Simulation summary

rhombohedral Zr5CN4 (R-3m) was studied in DFT (PBEsol), where its density of states within about 0.2 eV of the Fermi energy equals 0.325 states/eV per atom.
Within rev-vdW-DF2, hexagonal RuZrP (P-62m) (lattice parameters set to TiRuP values) is found to have a density of states within about 0.2 eV of the Fermi energy of 0.599 states/eV per atom.
Within PW91, Sr2BiTaO6 (P4/mmm) is found to have a density of states within about 0.2 eV of the Fermi energy of 0.087 states/eV per atom.
Within DFT (PBEsol), trigonal MnCdTe2 (P-3m1) is found to have a density of states within about 0.2 eV of the Fermi energy of 0.566 states/eV per atom, a Fermi-surface average of v_F of 3.820 10⁵ m/s, a spin polarisation in the vicinity of the Fermi level of -10.76 % and a highest spin magnetic moment among all atomic sites of 3.938 Bohr magnetons.
orthorhombic GaBiTe2H2 (Pmm2) was studied in DFT (PBEsol), where its density of states within about 0.2 eV of the Fermi energy equals 0.280 states/eV per atom.
kappa-Fe3AlC (Pm-3m) was studied in LDA (VWN), where its density of states within about 0.2 eV of the Fermi energy equals 1.165 states/eV per atom, its spin polarisation in the vicinity of the Fermi level equals -44.08 % and its highest spin magnetic moment among all atomic sites equals 0.479 Bohr magnetons.
Within DFT (PBEsol), rhombohedral NaHfTeSe (R3m) (at 8 GPa) is found to have a density of states within about 0.2 eV of the Fermi energy of 0.402 states/eV per atom and a Fermi-surface average of v_F of 5.270 10⁵ m/s.
monoclinic WTaSe4 (P2/m) was studied in rev-vdW-DF2, where its density of states within about 0.2 eV of the Fermi energy equals 0.500 states/eV per atom.
RuBr3 (P63/mcm) was studied in r²SCAN+D3(BJ), where its density of states within about 0.2 eV of the Fermi energy equals 0.699 states/eV per atom.
Within revTPSS, trigonal MoVN2 (P-3m1) (+2.4% equibiaxial strain in (0001), other strain components zero) is found to have a density of states within about 0.2 eV of the Fermi energy of 0.498 states/eV per atom and a Fermi-surface average of v_F of 4.643 10⁵ m/s.
Within DFT (PBE), tetragonal Ga3In4Ba (P4/mmm) is found to have a density of states within about 0.2 eV of the Fermi energy of 0.353 states/eV per atom.
orthorhombic ordered ZrTa0.5Nb0.5N2 (Pmm2) was studied in rVV10, where its density of states within about 0.2 eV of the Fermi energy equals 0.344 states/eV per atom.
SrGaNO2 (P4/mmm) was studied in r2SCAN meta-GGA, where its density of states within about 0.2 eV of the Fermi energy equals 1.002 states/eV per atom.
Within DFT (PBE), trigonal WTaS2Se2 (P3m1) (-2.4% (0001) biaxial strain) is found to have a density of states within about 0.2 eV of the Fermi energy of 0.443 states/eV per atom.
Within LDA (VWN)+SOC, cubic Pb3Mg (Pm-3m) (remark: doubtful) is found to have a density of states within about 0.2 eV of the Fermi energy of 0.492 states/eV per atom and a Fermi-surface average of v_F of 6.199 10⁵ m/s.
Within RPBE, orthorhombic MnS2 (Pnnm) (+4.5% equibiaxial strain in (001), other strain components zero) (remark: doubtful) is found to have a density of states within about 0.2 eV of the Fermi energy of 0.322 states/eV per atom.
Fe2Pt3Ni3 (P4mm) was studied in DFT (PBEsol), where its density of states within about 0.2 eV of the Fermi energy equals 0.937 states/eV per atom, its spin polarisation in the vicinity of the Fermi level equals -54.37 % and its highest spin magnetic moment among all atomic sites equals 3.025 Bohr magnetons.
FeCo2 (C2/m) was studied in DFT (PBEsol), where its density of states within about 0.2 eV of the Fermi energy equals 1.012 states/eV per atom, its spin polarisation in the vicinity of the Fermi level equals -54.40 % and its highest spin magnetic moment among all atomic sites equals 2.464 Bohr magnetons.
Within WC, Ta2HfNbV2C4 (Pm) is found to have a density of states within about 0.2 eV of the Fermi energy of 0.277 states/eV per atom.
Within LDA (VWN), Nb2C (P-3m1) (+1.5% uniaxial strain along [11-20]) is found to have a density of states within about 0.2 eV of the Fermi energy of 0.452 states/eV per atom.
Au2PTe3I2 (Pm) (-1% biaxial strain in the (001) plane) was studied in DFT (PBE), where its density of states within about 0.2 eV of the Fermi energy equals 0.336 states/eV per atom, its E_strained − E_unstrained equals 1.336 meV/atom and its mean biaxial stress (tension positive) equals -0.706 GPa.
Within DFT (PBE), zinc-blende BiGa (at 2 GPa) is found to have a density of states within about 0.2 eV of the Fermi energy of 0.105 states/eV per atom.
hexagonal InAg (P-6m2) (-1% (11-20) biaxial strain) was studied in r²SCAN+rVV10, where its density of states within about 0.2 eV of the Fermi energy equals 0.267 states/eV per atom and its Fermi-surface average of v_F equals 11.68 10⁵ m/s.
Within DFT (PBEsol), D023 InPd3 (initial symmetry I4/mmm, configuration 1) (remark: doubtful) is found to have a density of states within about 0.2 eV of the Fermi energy of 0.369 states/eV per atom.
hexagonal FeAs (P6_3/mmc) (lattice parameters set to FeSb values) was studied in DFT-LDA, where its density of states within about 0.2 eV of the Fermi energy equals 1.279 states/eV per atom, its Fermi-surface average of v_F equals 2.492 10⁵ m/s, its spin polarisation in the vicinity of the Fermi level equals -48.00 % and its highest spin magnetic moment among all atomic sites equals 2.440 Bohr magnetons. In experiments on unstrained FeAs (MnP type, Pnma), the ordered moment is 0.5 μB (for Fe, double helix magnetic order).
tetragonal W2Nb (I4/mmm) was studied in DFT (PBE), where its density of states within about 0.2 eV of the Fermi energy equals 0.414 states/eV per atom.
rhombohedral NiYO3 (R-3c) (lattice parameters set to LaNiO3 values) was studied in revPBE, where its density of states within about 0.2 eV of the Fermi energy equals 0.224 states/eV per atom, its spin polarisation in the vicinity of the Fermi level equals 23.95 % and its highest spin magnetic moment among all atomic sites equals 0.769 Bohr magnetons. Experiment gives unstrained NiYO3 (phase not stated) an ordered moment of 1.4 μB (for Ni, Ni2+ site, expanded octahedra, neutron diffraction).
tetragonal TaTiBa2O6 (P4/mmm) (+2% (001) biaxial strain) was studied in DFT (PBE), where its density of states within about 0.2 eV of the Fermi energy equals 0.248 states/eV per atom, its E_strained − E_unstrained equals 10.48 meV/atom and its mean biaxial stress (tension positive) equals 6.283 GPa.
Within rev-vdW-DF2, trigonal Ga3Sb2As (P3m1) (-0.75% (0001) biaxial strain) is found to have a density of states within about 0.2 eV of the Fermi energy of 0.032 states/eV per atom.
Within DFT-LDA, L12 ZnPt3 is found to have a density of states within about 0.2 eV of the Fermi energy of 0.862 states/eV per atom.
Within r2SCAN meta-GGA, cubic Zn2Ti (Fd-3m) is found to have a density of states within about 0.2 eV of the Fermi energy of 0.425 states/eV per atom, a spin polarisation in the vicinity of the Fermi level of 20.21 %, a VRH shear modulus G of 79.10 GPa, a modulus of elasticity (Hill average) of 194.2 GPa, an elastic stiffness c11 of 219.9 GPa and an elastic stiffness c12 of 68.26 GPa.
Within DFT (PBEsol), trigonal In2Cu (P-3m1) (at 1 GPa) is found to have a density of states within about 0.2 eV of the Fermi energy of 0.326 states/eV per atom and a Fermi-surface average of v_F of 11.21 10⁵ m/s.